BaSrMn2O6 (P63/mmc); r²SCAN+U shifted to the HSE06 gap; direct-transition absorption onset at α = 1 × 10⁴ cm⁻¹ 3.69 eV; calculated excess of the optical onset over the energy gap 0.25 eV; direct-transition absorption onset at α = 10 × 10⁴ cm⁻¹ 3.85 eV; 589 nm absorption coefficient due to k-conserving transitions 0.00 per μm; ideal PCE at 0.5 μm absorber thickness (direct transitions only) 0.6 %
C12H10AgN5O3 (P-1); r²SCAN+rVV10 shifted to the HSE06 gap; direct-transition absorption onset at α = 1 × 10⁴ cm⁻¹ 3.91 eV; calculated excess of the optical onset over the energy gap 0.02 eV; direct-transition absorption onset at α = 10 × 10⁴ cm⁻¹ 4.25 eV; 589 nm absorption coefficient due to k-conserving transitions 0.00 per μm; ideal PCE at 0.5 μm absorber thickness (direct transitions only) 0.1 %
ZnC8O4F4·4H2O (P-1, triclinic); r²SCAN+rVV10 shifted to the HSE06 gap; direct-transition absorption onset at α = 1 × 10⁴ cm⁻¹ 4.45 eV; calculated excess of the optical onset over the energy gap 0.00 eV; direct-transition absorption onset at α = 10 × 10⁴ cm⁻¹ 4.53 eV; 589 nm absorption coefficient due to k-conserving transitions 0.00 per μm; ideal PCE at 0.5 μm absorber thickness (direct transitions only) 0.0 %
C2H10O3S (P21/c, monoclinic); r²SCAN+rVV10 shifted to the HSE06 gap; direct-transition absorption onset at α = 1 × 10⁴ cm⁻¹ 6.59 eV; calculated excess of the optical onset over the energy gap 0.17 eV; direct-transition absorption onset at α = 10 × 10⁴ cm⁻¹ 6.79 eV; 589 nm absorption coefficient due to k-conserving transitions 0.00 per μm; ideal PCE at 0.5 μm absorber thickness (direct transitions only) 0.0 %
C14H12CoN4 (C2/c, monoclinic); r²SCAN+rVV10 shifted to the HSE06 gap; direct-transition absorption onset at α = 1 × 10⁴ cm⁻¹ 3.78 eV; calculated excess of the optical onset over the energy gap 0.02 eV; direct-transition absorption onset at α = 10 × 10⁴ cm⁻¹ 4.30 eV; 589 nm absorption coefficient due to k-conserving transitions 0.00 per μm; ideal PCE at 0.5 μm absorber thickness (direct transitions only) 0.3 %
Rb2NaAl6F21 (C2); r²SCAN shifted to the HSE06 gap; direct-transition absorption onset at α = 1 × 10⁴ cm⁻¹ 9.81 eV; calculated excess of the optical onset over the energy gap 0.24 eV; direct-transition absorption onset at α = 10 × 10⁴ cm⁻¹ 10.90 eV; 589 nm absorption coefficient due to k-conserving transitions 0.00 per μm; ideal PCE at 0.5 μm absorber thickness (direct transitions only) 0.0 %
Rb2KSn2Cl7 (C2/m, monoclinic); r²SCAN+rVV10 shifted to the HSE06 gap; direct-transition absorption onset at α = 1 × 10⁴ cm⁻¹ 3.50 eV; calculated excess of the optical onset over the energy gap 0.06 eV; direct-transition absorption onset at α = 10 × 10⁴ cm⁻¹ 3.67 eV; 589 nm absorption coefficient due to k-conserving transitions 0.00 per μm; ideal PCE at 0.5 μm absorber thickness (direct transitions only) 1.2 %
Li2VPN4 (I-4, tetragonal); r²SCAN shifted to the HSE06 gap; direct-transition absorption onset at α = 1 × 10⁴ cm⁻¹ 3.32 eV; calculated excess of the optical onset over the energy gap 0.39 eV; direct-transition absorption onset at α = 10 × 10⁴ cm⁻¹ 3.78 eV; 589 nm absorption coefficient due to k-conserving transitions 0.00 per μm; ideal PCE at 0.5 μm absorber thickness (direct transitions only) 1.9 %
potassium hydrogen oxalate (P21/c, monoclinic); r²SCAN+rVV10 shifted to the HSE06 gap; direct-transition absorption onset at α = 1 × 10⁴ cm⁻¹ 5.31 eV; calculated excess of the optical onset over the energy gap 0.64 eV; direct-transition absorption onset at α = 10 × 10⁴ cm⁻¹ 6.09 eV; 589 nm absorption coefficient due to k-conserving transitions 0.00 per μm; ideal PCE at 0.5 μm absorber thickness (direct transitions only) 0.0 %
RbAgF4 (I4/mcm, tetragonal); r²SCAN shifted to the HSE06 gap; direct-transition absorption onset at α = 1 × 10⁴ cm⁻¹ 4.31 eV; calculated excess of the optical onset over the energy gap 0.31 eV; direct-transition absorption onset at α = 10 × 10⁴ cm⁻¹ 5.27 eV; 589 nm absorption coefficient due to k-conserving transitions 0.00 per μm; ideal PCE at 0.5 μm absorber thickness (direct transitions only) 0.0 %
CdGa2Cl4 (Pbam, orthorhombic); r²SCAN+rVV10 shifted to the HSE06 gap; direct-transition absorption onset at α = 1 × 10⁴ cm⁻¹ 3.43 eV; calculated excess of the optical onset over the energy gap 0.03 eV; direct-transition absorption onset at α = 10 × 10⁴ cm⁻¹ 4.19 eV; 589 nm absorption coefficient due to k-conserving transitions 0.00 per μm; ideal PCE at 0.5 μm absorber thickness (direct transitions only) 1.5 %
Mg3TeO6 (P21/c); r²SCAN shifted to the HSE06 gap; direct-transition absorption onset at α = 1 × 10⁴ cm⁻¹ 5.30 eV; calculated excess of the optical onset over the energy gap 0.17 eV; direct-transition absorption onset at α = 10 × 10⁴ cm⁻¹ 5.86 eV; 589 nm absorption coefficient due to k-conserving transitions 0.00 per μm; ideal PCE at 0.5 μm absorber thickness (direct transitions only) 0.0 %
Li2Ag4P6O18·2H2O (P-1); r²SCAN shifted to the HSE06 gap; direct-transition absorption onset at α = 1 × 10⁴ cm⁻¹ 5.29 eV; calculated excess of the optical onset over the energy gap 0.98 eV; direct-transition absorption onset at α = 10 × 10⁴ cm⁻¹ 7.45 eV; 589 nm absorption coefficient due to k-conserving transitions 0.00 per μm; ideal PCE at 0.5 μm absorber thickness (direct transitions only) 0.0 %
Na2CaCeF8 (I-4m2, tetragonal); r²SCAN shifted to the HSE06 gap; direct-transition absorption onset at α = 1 × 10⁴ cm⁻¹ 4.87 eV; calculated excess of the optical onset over the energy gap 0.13 eV; direct-transition absorption onset at α = 10 × 10⁴ cm⁻¹ 5.05 eV; 589 nm absorption coefficient due to k-conserving transitions 0.00 per μm; ideal PCE at 0.5 μm absorber thickness (direct transitions only) 0.0 %
BaMnBr4 (I41/amd, tetragonal); r²SCAN+U+rVV10 shifted to the HSE06 gap; direct-transition absorption onset at α = 1 × 10⁴ cm⁻¹ 5.32 eV; calculated excess of the optical onset over the energy gap 0.03 eV; direct-transition absorption onset at α = 10 × 10⁴ cm⁻¹ 5.52 eV; 589 nm absorption coefficient due to k-conserving transitions 0.00 per μm; ideal PCE at 0.5 μm absorber thickness (direct transitions only) 0.0 %
Na14Mg2O9 (P-3); r²SCAN shifted to the HSE06 gap; direct-transition absorption onset at α = 1 × 10⁴ cm⁻¹ 3.53 eV; calculated excess of the optical onset over the energy gap 0.08 eV; direct-transition absorption onset at α = 10 × 10⁴ cm⁻¹ 4.08 eV; 589 nm absorption coefficient due to k-conserving transitions 0.00 per μm; ideal PCE at 0.5 μm absorber thickness (direct transitions only) 1.1 %
C16H21NOTi (P-1); r²SCAN+rVV10 shifted to the HSE06 gap; direct-transition absorption onset at α = 1 × 10⁴ cm⁻¹ 3.62 eV; calculated excess of the optical onset over the energy gap 0.08 eV; direct-transition absorption onset at α = 10 × 10⁴ cm⁻¹ 3.88 eV; 589 nm absorption coefficient due to k-conserving transitions 0.00 per μm; ideal PCE at 0.5 μm absorber thickness (direct transitions only) 0.8 %
KNaLa2Br8 (P2/m, monoclinic); r²SCAN+rVV10 shifted to the HSE06 gap; direct-transition absorption onset at α = 1 × 10⁴ cm⁻¹ 4.83 eV; calculated excess of the optical onset over the energy gap 0.07 eV; direct-transition absorption onset at α = 10 × 10⁴ cm⁻¹ 5.09 eV; 589 nm absorption coefficient due to k-conserving transitions 0.00 per μm; ideal PCE at 0.5 μm absorber thickness (direct transitions only) 0.0 %
Ba2LaGaS5 (P-1, triclinic); r²SCAN+rVV10 shifted to the HSE06 gap; direct-transition absorption onset at α = 1 × 10⁴ cm⁻¹ 3.71 eV; calculated excess of the optical onset over the energy gap 0.57 eV; direct-transition absorption onset at α = 10 × 10⁴ cm⁻¹ 4.20 eV; 589 nm absorption coefficient due to k-conserving transitions 0.00 per μm; ideal PCE at 0.5 μm absorber thickness (direct transitions only) 0.6 %
C14H6Ag2N2NiO10 (P-1); r²SCAN+rVV10 shifted to the HSE06 gap; direct-transition absorption onset at α = 1 × 10⁴ cm⁻¹ 3.60 eV; calculated excess of the optical onset over the energy gap 0.22 eV; direct-transition absorption onset at α = 10 × 10⁴ cm⁻¹ 4.05 eV; 589 nm absorption coefficient due to k-conserving transitions 0.00 per μm; ideal PCE at 0.5 μm absorber thickness (direct transitions only) 1.0 %
KTl2YBr6 (R3, rhombohedral); r²SCAN+rVV10 shifted to the HSE06 gap; direct-transition absorption onset at α = 1 × 10⁴ cm⁻¹ 4.93 eV; calculated excess of the optical onset over the energy gap 0.04 eV; direct-transition absorption onset at α = 10 × 10⁴ cm⁻¹ 5.03 eV; 589 nm absorption coefficient due to k-conserving transitions 0.00 per μm; ideal PCE at 0.5 μm absorber thickness (direct transitions only) 0.0 %
C8H20N22O6 (P-1, triclinic); r²SCAN+rVV10 shifted to the HSE06 gap; direct-transition absorption onset at α = 1 × 10⁴ cm⁻¹ 4.44 eV; calculated excess of the optical onset over the energy gap 0.42 eV; direct-transition absorption onset at α = 10 × 10⁴ cm⁻¹ 4.47 eV; 589 nm absorption coefficient due to k-conserving transitions 0.00 per μm; ideal PCE at 0.5 μm absorber thickness (direct transitions only) 0.0 %
C11H15BO3 (P-1, triclinic); r²SCAN+rVV10 shifted to the HSE06 gap; direct-transition absorption onset at α = 1 × 10⁴ cm⁻¹ 4.86 eV; calculated excess of the optical onset over the energy gap 0.45 eV; direct-transition absorption onset at α = 10 × 10⁴ cm⁻¹ 4.98 eV; 589 nm absorption coefficient due to k-conserving transitions 0.00 per μm; ideal PCE at 0.5 μm absorber thickness (direct transitions only) 0.0 %
C16H17NO4 (P21, monoclinic); r²SCAN+rVV10 shifted to the HSE06 gap; direct-transition absorption onset at α = 1 × 10⁴ cm⁻¹ 4.58 eV; calculated excess of the optical onset over the energy gap 0.06 eV; direct-transition absorption onset at α = 10 × 10⁴ cm⁻¹ 4.81 eV; 589 nm absorption coefficient due to k-conserving transitions 0.00 per μm; ideal PCE at 0.5 μm absorber thickness (direct transitions only) 0.0 %
hexacelsian (barium aluminosilicate) (P-3, trigonal); r²SCAN shifted to the HSE06 gap; direct-transition absorption onset at α = 1 × 10⁴ cm⁻¹ 7.32 eV; calculated excess of the optical onset over the energy gap 0.61 eV; direct-transition absorption onset at α = 10 × 10⁴ cm⁻¹ 8.25 eV; 589 nm absorption coefficient due to k-conserving transitions 0.00 per μm; ideal PCE at 0.5 μm absorber thickness (direct transitions only) 0.0 %
C9H6FeO8 (P-1); r²SCAN+rVV10 shifted to the HSE06 gap; direct-transition absorption onset at α = 1 × 10⁴ cm⁻¹ 3.69 eV; calculated excess of the optical onset over the energy gap 0.03 eV; direct-transition absorption onset at α = 10 × 10⁴ cm⁻¹ 4.73 eV; 589 nm absorption coefficient due to k-conserving transitions 0.00 per μm; ideal PCE at 0.5 μm absorber thickness (direct transitions only) 0.5 %
vanadium tetrafluoride (Pmna, orthorhombic); r²SCAN+U+rVV10 shifted to the HSE06 gap; direct-transition absorption onset at α = 1 × 10⁴ cm⁻¹ 4.04 eV; calculated excess of the optical onset over the energy gap 0.06 eV; direct-transition absorption onset at α = 10 × 10⁴ cm⁻¹ 4.86 eV; 589 nm absorption coefficient due to k-conserving transitions 0.00 per μm; ideal PCE at 0.5 μm absorber thickness (direct transitions only) 0.0 %
LaHoH2I4 (P-6m2, hexagonal); r²SCAN+rVV10 shifted to the HSE06 gap (remark: 4f levels left out); direct-transition absorption onset at α = 1 × 10⁴ cm⁻¹ 4.07 eV; calculated excess of the optical onset over the energy gap 0.54 eV; direct-transition absorption onset at α = 10 × 10⁴ cm⁻¹ 4.39 eV; 589 nm absorption coefficient due to k-conserving transitions 0.00 per μm; ideal PCE at 0.5 μm absorber thickness (direct transitions only) 0.4 %
C8H10ClN3O2 (P-1, triclinic); r²SCAN+rVV10 shifted to the HSE06 gap; direct-transition absorption onset at α = 1 × 10⁴ cm⁻¹ 4.00 eV; calculated excess of the optical onset over the energy gap 0.05 eV; direct-transition absorption onset at α = 10 × 10⁴ cm⁻¹ 4.51 eV; 589 nm absorption coefficient due to k-conserving transitions 0.00 per μm; ideal PCE at 0.5 μm absorber thickness (direct transitions only) 0.0 %
Li2MgSiS4 (Pmn21); r²SCAN shifted to the HSE06 gap; direct-transition absorption onset at α = 1 × 10⁴ cm⁻¹ 4.92 eV; calculated excess of the optical onset over the energy gap 0.43 eV; direct-transition absorption onset at α = 10 × 10⁴ cm⁻¹ 5.54 eV; 589 nm absorption coefficient due to k-conserving transitions 0.00 per μm; ideal PCE at 0.5 μm absorber thickness (direct transitions only) 0.0 %
C7H3F3O2 (P21/c, monoclinic); r²SCAN+rVV10 shifted to the HSE06 gap; direct-transition absorption onset at α = 1 × 10⁴ cm⁻¹ 4.52 eV; calculated excess of the optical onset over the energy gap 0.05 eV; direct-transition absorption onset at α = 10 × 10⁴ cm⁻¹ 4.58 eV; 589 nm absorption coefficient due to k-conserving transitions 0.00 per μm; ideal PCE at 0.5 μm absorber thickness (direct transitions only) 0.0 %
barium selenite (R3c, rhombohedral); r²SCAN shifted to the HSE06 gap; direct-transition absorption onset at α = 1 × 10⁴ cm⁻¹ 4.88 eV; calculated excess of the optical onset over the energy gap 0.01 eV; direct-transition absorption onset at α = 10 × 10⁴ cm⁻¹ 5.41 eV; 589 nm absorption coefficient due to k-conserving transitions 0.00 per μm; ideal PCE at 0.5 μm absorber thickness (direct transitions only) 0.0 %